When the (100) surface of CdZnTe2 (space group I-42d) is calculated with DFT (r2SCAN), the surface energy σ is 0.39 J m⁻². We ran r2SCAN, Reuss's bound at 300 K on Mn(SeO3)2 (space group P21/c) and found that its r2SCAN Reuss-averaged bulk modulus at 300 K is 36.3 GPa. We ran phonons at Γ and the response to a field (r2SCAN) on Ag2AlBS4 (space group I-4) and found that its AMSET input static dielectric constant ε_0 is 8.5 and its effective energy of the polar optical phonons is 39 meV. We ran an optimally tuned hybrid (PBE-based, with a spin-orbit correction) on ordered ZnTe₀.₂₅S₀.₇₅ (space group R3m, rhombohedral) and found that its calculated optimally tuned hybrid-functional separation between the lowest direct gap and the fundamental gap is 0.00 eV. We ran DFT (r2SCAN) on the ScCu₂ (112) surface (space group I4/mmm, tetragonal) and found that its work function Φ is 3.05 eV. We ran hybrid DFT (HSE06) on LuYO2(O2) (space group P3m1) and found that its calculated band gap is 4.85 eV. We ran Boltzmann equation in r2SCAN+rVV10, with As's mass set to 209 on Al₂BiAs (space group I4̄2d, tetragonal) (temperature: 300, mass of: As, mass: 209.0) and found that its Tr(κ_ph)/3 at T = 300 K from the phonon Boltzmann equation at the r2SCAN level, with one atomic species assigned a different mass is 27.25 W/(m·K), its lattice thermal conductivity along the most conductive direction at 300 K (BTE, r2SCAN, atomic mass of one element changed) is 28.68 W/(m·K), its lowest directional κ_L at 300 K (r2SCAN, phonon BTE, mass of one element altered) is 24.40 W/(m·K), its r2SCAN-BTE phonon thermal conductivity anisotropy factor (highest/lowest direction) at 300 K after changing the atomic mass of one element is 1.18, its mean phonon thermal conductivity of the isotopically pure crystal at 300 K from the Boltzmann transport equation in r2SCAN, with the mass of one element altered is 27.25 W/(m·K) and its average frequency-normalised phonon broadening at 300 K from Boltzmann transport in r2SCAN with a modified mass for one element is 0.31 %. We ran DFT (r2SCAN) on Nd₂Ni₂Ga (space group Immm, orthorhombic) and found that its average volume per atom is 19.6 Å³ per atom. We ran r2SCAN+rVV10 on Ga₅As₃Se₃ (space group Cm, monoclinic) and found that its total magnetic moment per atom is 0.00 μB/atom. We ran DFT (r2SCAN) on Tl₅Sb₁₀As₃S₂₂ (space group P1, triclinic) and found that its electronic part of the relative permittivity at the r²SCAN level is 8.86. When 2H-LiNbSe₂ (carriers: holes) is calculated with hybrid DFT (HSE06), the m_h* in the lightest direction (HSE06) is 0.59 m_0, the largest principal hole effective mass (HSE06) is 0.67 m_0, the assured hole density-of-states effective mass (HSE06) is 0.61 m_0, the p-type Fermi surface complexity factor calculated with the HSE06 hybrid functional is 1.0, the assured hole complexity factor calculated with the HSE06 hybrid functional is 1.0 and the smallest HSE06 direct gap between the top two valence bands near the band edge is 0.60 eV. We ran r2SCAN+U on CaTi₂O₄ (space group Cmcm, orthorhombic) and found that its density ρ is 4.28 g/cm^3 and its formation energy with respect to competing phases is -65 meV/atom. We ran DFT (r2SCAN) on cubic Rb₂KInF₆ and found that its elastic shear modulus is 14 GPa and its Young modulus is 38 GPa. We ran DFT (r2SCAN) on the Pd₈Ge₂Si (001) surface (space group C2/m, monoclinic) and found that its surface energy σ is 1.43 J m⁻². We ran phonons at Γ and the response to a field (r2SCAN) on orthorhombic ZnGeN2 (space group Pna21) and found that its AMSET input static dielectric constant ε_0 is 10.0 and its effective energy of the polar optical phonons is 79 meV. We ran hybrid DFT (HSE06) on Na₃B₇O₁₂ (space group P1̄, triclinic) and found that its calculated band gap is 6.72 eV. We ran DFT (r2SCAN) on Mg₂Pd₇Hg₃ (space group I4/mmm, tetragonal) and found that its bulk modulus is 133 GPa. We ran DFT (r2SCAN) on the (10-12) surface of AlGe (space group P63/mmc) and found that its work function Φ is 4.55 eV. We ran r2SCAN, with independent particles on Sr₂IrGa (space group R3m, rhombohedral) and found that its film extinction coefficient at 365 nm is 1.93 and its film RI at 365 nm is 1.18. When SrZr₃N₄ (space group R3̄m, rhombohedral) is calculated with DFT (r2SCAN), the total magnetic moment per atom is 0.00 μB/atom. We ran r2SCAN+rVV10 on AgGe₂Te₃ (space group Immm, orthorhombic) and found that its density ρ is 6.99 g/cm^3, its formation energy with respect to competing phases is 24 meV/atom, its cohesive energy is 3.18 eV atom⁻¹ and its density of states at the Fermi level is 0.41 per eV per atom. We ran DFT (r2SCAN) on the tetragonal thallium monoselenide (110) surface and found that its surface energy σ is 0.17 J m⁻². When the (100) surface of CuHg2BS4 (space group I-4) is calculated with r2SCAN+rVV10, the surface energy σ is 0.51 J m⁻². We ran DFT (r2SCAN) on PtPb₂ (space group I4/mcm, tetragonal) and found that its elastic shear modulus is 16 GPa and its Young modulus is 45 GPa. When Pt₂InTe₃ (space group P3̄m1, trigonal) is calculated with r2SCAN, for the best-conducting or the mean polarisation (remark: above a zero of ε1 at 0.38 eV that is too damped to count), the lowest plasmon resonance energy (max-conductivity or avg. polarization) is 16.80 eV. We ran MPB, on r2SCAN with the gap of HSE06 on Y3InO6 (space group R-3) and found that its lower wavelength bound of a waveguide's anomalous-dispersion regime is 596 nm. We ran DFT (r2SCAN) on Nb₂Cr₂C₃ (space group R3̄m, rhombohedral) (non-spin-polarized) and found that its formation energy from the elements is -0.25 eV atom⁻¹. When the Ti₂Pd₂Au (001) surface (space group Cmcm, orthorhombic) is calculated with DFT (r2SCAN), the surface energy σ is 1.61 J m⁻². We ran r2SCANh on Bi2TiO5 (space group Cmc21) and found that its electronic dielectric constant is 4.81, its frequency of the lowest Γ-point optical mode is 58 cm^-1 and its highest zone-centre vibrational frequency including the LO shift is 897 cm^-1. When Li₃La₂Ni₂ (space group Cmmm, orthorhombic) is calculated with DFT (r2SCAN), the elastic shear modulus is 13 GPa and the Young modulus is 33 GPa. We ran DD-r2SCANH with spin-orbit coupling on Ba₃(BO₃)P (space group P6₃/mmc, hexagonal) and found that its calculated band gap is 2.87 eV. We ran Boltzmann equation in r2SCAN on iseite (Mn₂Mo₃O₈) and found that its fraction of the phonon thermal conductivity carried by interband tunneling at 300 K (r2SCAN BTE) is 2.94 % and its mean fractional phonon linewidth at T = 300 K from r²SCAN Boltzmann transport calculations is 1.24 %.